Calculated properties

ZrCp(NMe2)3 adsorbed on α-cristobalite SiO2(101) with 4.9 single silanols per nm², coverage 0.61 per nm², intact / r2SCAN+rVV10 (remark: at best metastable, as a reacted form is lower in r2SCAN+rVV10) / shortest O-H···N hydrogen bond length, from surface H to acceptor N: 1.43 Å / largest-magnitude change in Zr-N bond length on adsorption (signed): 0.120 Å / largest-magnitude change in Zr-C bond length on adsorption (signed): -0.083 Å / largest-magnitude change in C-N bond length on adsorption (signed): 0.024 Å